First-principles data

* monoclinic ordered Ba$_{0.5}$Sr$_{0.5}$As$_2$ (#6): r2SCAN+rVV10 volume 27 Å³/atom
* orthorhombic Mn$_2$SnO$_4$ (manganese orthostannate) (#74): r2SCAN+U volume 13 Å³/atom